Calculated properties

With r²SCAN on r²SCAN+rVV10 geometries, we obtain for an F atom (bonded to 3 Ru of the surface; one of 3 alike) of reacted SF6 (split into F3S (on Ru) and 3 × F (on Ru)) on bare Ru(0001) (coverage 0.99 per nm²) (remark: other products may be lower) a Bader charge of F (ground state) of -0.66 e, a Bader charge of F (with the core hole, counting its charge) of -0.05 e and an adsorbate's gain of Bader electrons with the core hole (which overstates the charge transfer) of 0.47.

Calculations on an F atom (bonded to O of the surface; accepting an H bond from O) of reacted F2 (split into FHO (with OH from the slab, with no bond to the surface) and F (on Si)) on α-quartz SiO2(0001) surface at a geminal hydroxyl coverage of 9.7 nm⁻² (coverage 0.70 per nm²) with r²SCAN on r²SCAN+rVV10 geometries (remark: other products may be lower) yield a Bader charge of F (ground state) of -0.23 e.

With r²SCAN, we obtain for migration of the F interstitial in AlOs (Pm-3m, no. 221) (at the highest saddle for diffusion in three dimensions, F next to 2 Al and 3 Os) a Bader charge of F of -0.90 e and a Bader volume of F of 8.1 Å³.

Calculations on an F atom (bonded to Si of the surface; one of 2 alike) of reacted XeF2 (split into Xe (with no bond to the surface) and 2 × F (on Si)) on pristine p(2×2)-reconstructed Si(100) with buckled dimers (coverage 0.85 per nm²) with r²SCAN on r²SCAN+rVV10 geometries (remark: other products may be lower) yield a Bader charge of F (ground state) of -0.86 e, a Bader charge of F (with the core hole, counting its charge) of -0.06 e, an adsorbate's gain of Bader electrons with the core hole (which overstates the charge transfer) of 0.17 and a range of the initial-state F 1s shifts over the like atoms (highest less lowest) of 0.23 eV.

Calculations on an F atom (bonded to C, and to Al of the surface) of intact adsorbed octafluorocyclobutane on bare α-Al2O3(0001) (coverage 0.73 per nm²) with r²SCAN on r²SCAN+rVV10 geometries (remark: less sure, as electrons probably drifted into a level that the hole pulls down) yield a Bader charge of F (with the core hole, counting its charge) of 0.01 e and an adsorbate's gain of Bader electrons with the core hole (which overstates the charge transfer) of 0.11.

Calculations on an F atom (bonded to 2 Al of the surface) of reacted WF6 (split into F5W (on Al and Ni) and F (on Al)) on bare (110) face of NiAl (coverage 1.08 per nm²) with r²SCAN on r²SCAN+rVV10 geometries (remark: other products may be lower) yield a Bader charge of F (ground state) of -0.93 e, a Bader charge of F (with the core hole, counting its charge) of -0.15 e and an adsorbate's gain of Bader electrons with the core hole (which overstates the charge transfer) of 0.33.

Calculations on an additional F atom in a-WN (in one cell, at the highest saddle of the easiest endless path, with nearby atoms W 1.99, W 2.13, W 2.14, N 2.26, N 2.27 Å away) with r²SCAN (remark: a learned potential made the glass) yield a Bader charge of F of -0.75 e, a rough partial volume of F of 12.0 Å³ and a largest displacement of a host atom (one of N) of 1.57 Å.

With r²SCAN on r²SCAN+rVV10 geometries, we obtain for an F atom (bonded to C; F-C 1.35 Å; one of 2 alike) of gaseous hexafluorobutadiene (C4F6) (isolated molecule) a Bader charge of F (ground state) of -0.64 e and a Bader charge of F (with the core hole, counting its charge) of 0.07 e.

With r²SCAN on r²SCAN+rVV10 geometries, we obtain for an F atom (bonded to Si of the surface) of reacted HF (split into F (on Si) and H (on N)) on clean β-Si3N4(10-10) surface (coverage 0.76 per nm²) (remark: other products may be lower) a Bader charge of F (ground state) of -0.85 e, a Bader charge of F (with the core hole, counting its charge) of -0.02 e and an adsorbate's gain of Bader electrons with the core hole (which overstates the charge transfer) of 0.17.

Calculations on the bound vacancy–fluorine pair in molybdenum (Im-3m, no. 229) (F next to 5 Mo) with r²SCAN yield a Bader charge of F of -0.79 e and a Bader volume of F of 9.2 Å³.

With r²SCAN, we obtain for a vacancy of Ga next to interstitial F in wurtzite GaN (P63mc) (charge -2, atom: F with 1 N at 1.47 Å, part of the defect) a Bader charge of F (ground state) of -0.40 e.

With r²SCAN on r²SCAN+rVV10 geometries, we obtain for an F atom (bonded to Hf of the surface) of reacted XeF2 (split into Xe (on Hf) and 2 × F (on Hf)) on hydroxylated (-111) surface of monoclinic HfO2 with 2.3 terminal and 2.3 bridging OH groups per nm² (coverage 0.76 per nm²) (remark: other products may be lower) a Bader charge of F (ground state) of -0.73 e, a Bader charge of F (with the core hole, counting its charge) of 0.02 e and an adsorbate's gain of Bader electrons with the core hole (which overstates the charge transfer) of 0.23.